Within rev-vdW-DF2, adsorbed COOH on ε-TaN(10-11) (N termination) is found to have a net Bader charge of the adsorbate of -1.13 e, a Δφ on adsorption at 1.12 nm² per adsorbate of 0.19 eV and a highest-frequency harmonic mode of the adsorbate of 3343 cm-1. Within LC-ωPBE-D3(BJ)/SMD//B3LYP-D4, the solution-phase reaction Cl2 + SiH(SiH3)3 → SiH3Cl + SiHCl(SiH3)2 (solvent: water) (undissociated molecules at 1 mol/L in pure water, no explicit solvent) (remark: checked against only a few measurements) is found to have a free energy of reaction ΔGr (T = 25 °C) of -343.5 kJ mol⁻¹. Within DFT (PBEsol), Mg at the coincidence interface of Cu(111) with Ti-terminated TiN(111) (one solute atom per 0.66 nm², matched at 4:3 surface cells, rotated by 30°, TiN strained by -2.4% and -2.4%) (remark: the same calculation in r2SCAN missed its lab check; an idealized interface, with no sites tried inside the TiN; the conductor would break within itself first) is found to have a free-surface minus interface segregation energy per solute atom (Rice-Wang, negative = embrittling), with the solute on the TiN fracture surface of -0.33 eV. Within PBEsol on r2SCAN+rVV10 geometries, a wurtzite AlN(0001) film sandwiched between O-terminated RuO2(100) electrodes under short-circuit conditions (8 cation planes thick, rutile RuO2 strained to fit the film, single domain) (remark: the same calculation in r2SCAN+rVV10 missed its lab check; an electrode reconstructed; an interface reacted; includes any change in the interface's bonding) is found to have a change in electron Schottky barrier height on polarization reversal (P away from minus toward the electrode) of 1.32 eV. HI adsorbed on Ru/Si-terminated CsCl-type RuSi(110) was studied in rev-vdW-DF2 (remark: this method missed its lab check on binding energies), where its free energy of adsorption with harmonic vibrational contributions at 200 °C and 10 Pa equals 0.51 eV, its free energy of adsorption with harmonic vibrational contributions at 300 °C and 10 Pa equals 0.72 eV and its free energy of adsorption with harmonic vibrational contributions at 400 °C and 10 Pa equals 0.93 eV. a Co monomer on Ni(111) was studied in RPBE, where its d_min(adatom–Ni) at the saddle point of the lowest-energy hopping path equals 2.23 Å, its vertical distance above the clean surface's outermost atom at the saddle of the minimum-barrier hop equals 1.74 Å, its net Bader charge at the saddle point of the lowest-energy hopping path equals 0.19 e and its magnitude of the adatom's Hirshfeld magnetic moment (spin only) at the easiest hop's transition state equals 2.24 μB. Within PBE0-D3(BJ)//ωB97X-D3(BJ), the oxidative addition reaction RhCl(PF3)2 + NH3 → RhH(NH2)Cl(PF3)2 in the gas phase (remark: the same calculation in ωB97M-V missed its lab check on activation energies) is found to have a ΔH‡ (298 K, singlet path, vs. separated reactants) of 44.9 kJ mol⁻¹. Within r2SCAN ΔSCF on r2SCAN+rVV10 geometries, a C atom (bonded to 2 N, and to Si of the surface) of intact adsorbed 1,3-dimethylimidazol-2-ylidene on OH-terminated amorphous SiO2 (4.1 OH nm⁻²) (coverage 0.69 per nm²) (remark: its lab check passed, but had no case like this; one small patch, and a learned potential made the glass; the surface is metastable, as it has a lower form; at best metastable, as a reacted form is lower) is found to have a BE(C 1s) relative to E_vac of the surface prior to adsorption (single-line experimental calibration) of 292.12 eV. Within B2GP-PLYP-D3(BJ)//ωB97X-D3(BJ), gaseous Ru(dmae)2 (name: bis(2-dimethylaminoethoxo)ruthenium) (remark: not checked against measurements; a ground state's spin is unsure; spin-contaminated) is found to have an adiabatic ionization energy of 5.70 eV. Within r2SCAN+rVV10, the reaction SnH4(g) → SnH3* + H* (dissociative adsorption) at neighbouring atoms of two dimers in one row (bare Si and bare Si) on clean Si(001)-(2×1) surface (2.36 nm² cell) is found to have a ΔZPE‡ (transition state minus adsorbed state) of -0.02 eV, a ΔE_ZPE of the TS with respect to the separated reactants of 0.02 eV and a change in the pre-reaction adsorption energy on including ZPE of 0.03 eV. layered hexagonal phase of Al0.75Sc0.25N with an indium cation fraction of 12.5%, constrained to stay flat (stress-free, one quasi-random Al30Sc12In6N48 cell) was studied in DFT (PBEsol) (remark: not checked against measurements), where its a-axis length equals 3.453 Å and its lattice parameter c equals 4.347 Å. Within PBE0-D3(BJ)//ωB97X-D3(BJ), the gas-phase dissociative ionization e⁻ + Ta(O)H(OiPr)2 → TaO(OiPr)2⁺ + H + 2 e⁻ (remark: not checked against measurements) is found to have a thermochemical threshold Eth(0 K) of 10.33 eV. single V atom on freestanding 1T-HfS2 monolayer with two S vacancies at nearest sites on opposite faces was studied in rev-vdW-DF2 on r2SCAN+rVV10 geometries (remark: the same calculation in r2SCAN+rVV10 missed its lab check), where its −ΔE_ads at the most stable site, relative to the free atom equals 4.03 eV, its energy at the top of the pass-through barrier, relative to the atom far from the sheet equals -2.54 eV, its ΔE at the most stable site, relative to an adatom on the defect-free sheet equals -0.17 eV and its energy at the top of the pass-through path measured from the adatom state on the pristine monolayer equals 1.33 eV. N substituting for O, with extra H, close to the interface of amorphous Al2O3 with bixbyite-type In2O3(001) (7.2 Å into the bixbyite In2O3 from interface 1) was studied in TASK (remark: one site in one model; the passivant doesn't stay bonded at the defect; an unsure charge correction; the same calculation in HSE06 missed its lab check), where its (+4/0) charge-transition level measured from the valence-band top of bixbyite In2O3 equals 0.47 eV. Within PBEsol on r2SCAN geometries, Pd_Mo at the unstable stacking fault along the 1/2[1-11] slip path on (110) in molybdenum (Im-3m, cubic) (remark: not checked against measurements) is found to have a segregation energy at the site closest to the fault plane (negative = bound) of -0.882 eV. Within r2SCAN ΔSCF on r2SCAN+rVV10 geometries, a surface O atom (bonded to H and Al, and to B of the adsorbate; 0.2 Å below the adsorbate-free surface's top heavy atom) beside intact adsorbed BH3 on OH-terminated amorphous Al2O3 (7.2 OH nm⁻²) (coverage 0.90 per nm²) (remark: its lab check passed, but had no case like this; one small patch, and a learned potential made the glass; the surface is metastable, as it has a lower form; a bond of the surface opens) is found to have a BE(O 1s) relative to E_vac of the surface prior to adsorption (single-line experimental calibration) of 538.24 eV, a ΔEB(O 1s) relative to the substrate line of 2.20 eV, an O 1s CLS in the initial-state approximation, relative to the substrate peak of 1.20 eV and an O 1s core-level shift from the substrate line (final-state part only) of 1.00 eV. Within rev-vdW-DF2, AlHF* on γ-TiAl(110) with Al termination is found to have a minimum bond length from adsorbed-species aluminum to surface titanium of 2.66 Å, a d_min(Al_ads-Al_surf) of 2.76 Å, a minimum bond length from adsorbed-species fluorine to surface aluminum of 1.87 Å, an aluminum–fluorine bond length in the adsorbate of 1.88 Å and an aluminum–hydrogen bond length in the adsorbate of 1.59 Å. the reaction RhO(EtCp)* → RhO* + (EtCp)* on Rh(111) was studied in RPBE//rev-vdW-DF2 (remark: this method puts whole depositions too far uphill), where its energy change of the surface reaction, each species adsorbed on its own equals 0.83 eV. The reaction HF(g) → HF(surface, split or whole) on rearranged hydroxyl-terminated (OH) hexagonal La2O3(0001) slab after HF adsorption at 3.3 molecules nm⁻² (1.20 nm² cell) was studied in HSE06//r2SCAN+rVV10 (remark: not checked against measurements; a rebuilt layer, which a real surface needn't reach), where its average reaction energy from zero to this coverage equals -1.85 eV and its avg. reaction energy, initial coverage 1.7 nm⁻², final coverage as stated equals -1.95 eV. Zn-site Mg at the (111) ISF in zinc telluride (F-43m, cubic) (charge 0) was studied in PBEsol on r2SCAN geometries (remark: not checked against measurements), where its segregation energy at the site closest to the fault plane (negative = bound) equals -0.029 eV. gaseous SnCl3(NEtMe) (name: trichloro(ethylmethylamido)tin) was studied in PBE0-D3(BJ)//ωB97X-D3(BJ) (remark: not checked against measurements; the ion is at best metastable), where its adiabatic ionization energy equals 8.04 eV. one added water molecule (whole or as two hydroxyls) in amorphous In-Zn oxide (In:Zn = 1:2) (at a site beside a void where it rests at charge 0 as two hydroxyls, with O bonded to Zn at 2.02 Å, In at 2.15 Å, In at 2.26 Å, and O bonded to Zn at 2.01 Å, Zn at 2.04 Å, In at 2.16 Å, Fermi level at the conduction band minimum, against water vapour) was studied in r2SCAN meta-GGA (remark: a learned potential made the glass; not checked against measurements, and a related check on crystals missed; without dispersion; one site in one model), where its formation energy at charge 0 equals -1.11 eV. Within a collision-limit estimate on CCSD(T)//PBE0-D3(BJ), the gas-phase reaction InF3(SMe2) → InF3 + Me2S (remark: not checked against measurements) is found to have a common logarithm of an upper bound on the high-pressure-limit rate constant in s⁻¹ at 200 °C of 3.5, a common logarithm of an upper bound on the high-pressure-limit rate constant in s⁻¹ at 300 °C of 5.9 and a common logarithm of an upper bound on the high-pressure-limit rate constant in s⁻¹ at 400 °C of 7.6. the wet-etch reaction in which aqueous H2F3⁻ breaks the Si-Si bond of silicon modeled as a SiH(SiH3)2-SiH3 cluster (3 further explicit waters, etchant at 1 mol/L, associative path) was studied in r2SCAN-D4/SMD//B3LYP-D4 (remark: this method missed its lab check), where its ΔG‡ at 25 °C (maximum rise in G from the reactants or any prior minimum) equals 110.4 kJ mol⁻¹ and its log₁₀(k_TST/s⁻¹) per bond (25 °C, [etchant] = 1 M) equals -6.6.